DFT results

Compound, Symmetry, Theory, Density of states within about 0.4 eV of the Fermi level [states/eV per atom]
HfZrAsP, P63mc, r2SCAN meta-GGA, 0.266